formula	method	remark	log10 of the reverse rate coefficient in s⁻¹ per surface site at 300 °C, for unit coverages of the reacting species
reaction Ir(C2H4)2(Cp)* + H* → Ir(C2H4)2* + CpH* on Ir(100)	harmonic transition-state theory on rev-vdW-DF2	this method missed its lab check on barriers; a bond is so stretched that an adsorbate may be little more than its pieces; only an estimate, as no saddle converged	-19.4
elementary step NH3* + F* → NH2* + HF* on Rh(100)	harmonic transition-state theory on r²SCAN+rVV10//rev-vdW-DF2	the same calculation in rev-vdW-DF2 missed its lab check on barriers	9.1